Calculated properties

## BaSrCd4As4 in P-3m1, at 0.5 GPa
r2SCAN results
volumetric strain: -0.951 %

## BaCaF4 in R-3m, +1.5% biaxial strain in the (11-20) plane
PBE results
elastic strain energy: 2.073 meV atom⁻¹
avg. in-plane stress (+ = tension): 1.226 GPa

## In4Al4As7Sb in Pm, +0.5% biaxial strain in the (001) plane
PBE results
maximum first-shell bond length around indium: 2.818 Å
(001) out-of-plane strain: -0.522 %

## BaPbAl4Te8 in P422, -1.5% biaxial strain in the (001) plane
PBE results
a: 8.338 Å
unit cell dimension c: 6.795 Å
ρ: 5.179 g/cm³
average nearest-neighbor distance ⟨d_NN⟩: 2.777 Å
shortest bond length from Al to its first coordination sphere: 2.652 Å
maximum first-shell bond length around aluminum: 2.661 Å

## Hf2ZrTiO8 in Pmm2, at 3 GPa
rSCAN results
calculated minimum direct band gap: 3.277 eV

## Al2SeS, sheet, -1% biaxial strain in its plane
r2SCAN results
remark: without LO-TO splitting
ω_max(Γ): 486 cm-1

## InBAsSb in Pm
SevenNet-0 (machine-learned potential) results
volume per atom: 23 Å^3/atom

## NiAl2 in I4/mmm, -1% biaxial strain in the (001) plane
PBEsol results
a: 3.111 Å
unit cell dimension c: 8.100 Å
ρ: 4.772 g/cm³
average nearest-neighbor distance ⟨d_NN⟩: 2.533 Å
shortest bond length from Al to its first coordination sphere: 2.531 Å
maximum first-shell bond length around aluminum: 2.784 Å

## cubic lead titanate
WC results
remark: doubtful
average electron effective mass: 0.65 m₀

## CsRbGe2Br6 in Pm
LDA results
remark: doubtful
directionally averaged hole effective mass (harmonic mean): 2.942 m₀

## TiAl12 in Im-3
SevenNet-0 (machine-learned potential) results
longitudinal acoustic velocity (polycrystalline average): 6.109 km s⁻¹
polycrystalline shear wave velocity: 2.747 km s⁻¹
Θ_D (elastic): 360.7 K

## HfO2 in P42/nmc, +3% uniaxial strain along [100], other dimensions held
PET-OMAD-S (machine-learned potential) results
lowest optical-branch frequency at the BZ center (negative for an imaginary mode): -77.69 cm-1

## TiSn3S4Te4 in C2/m, +1.8% shear strain between [100] and [010]
LAK results
near-Fermi-level density of states (DOS, window half-width ≈ 0.4 eV): 0.317 states/eV per atom

## chair graphane (CH)
PBE+D3(BJ) results
volume per atom: 6 Å^3/atom

## CoPdGeSi in Pmn21
r2SCAN results
near-Fermi-level density of states (DOS, window half-width ≈ 0.2 eV): 0.309 states/eV per atom

## TaVO5 in I4mm
HSE06 results
calculated bandgap energy: 1.3 eV

## SnTe in R-3m, on the lattice of GeTe
r2SCAN results
remark: doubtful
near-Fermi-level density of states (DOS, window half-width ≈ 0.2 eV): 0.127 states/eV per atom

## Mg2GeSnN4 in Pc, +1% biaxial strain in the (001) plane
PBE results
maximum first-shell bond length around nitrogen: 2.186 Å
(001) out-of-plane strain: -0.723 %

## lithium orthoniobate (Li3NbO4) in Pnma, on the lattice of Li3VO4
r2SCAN results
calculated minimum direct band gap: 5.897 eV

## CdPSe3 in R-3, +2% biaxial strain in the (0001) plane
PET-OMAD-S+D3(BJ) (machine-learned potential) results
volume per atom: 23 Å^3/atom

## Eu3FeZn5 in R-3
PBE+U results
largest atomic spin magnetic moment: 6.790 μ_B

## HfGeSi2O8 in Imm2, at 5 GPa
HSE06@PBE results
calculated bandgap energy: 4.8 eV

## AlB3N4 in Imm2
LDA results
volume per atom: 10 Å^3/atom

## lithium aluminum disulfide (LiAlS2) in R3m, on the lattice of LiAlSe2
PBEsol results
remark: without LO-TO splitting
ω_max(Γ): 533 cm-1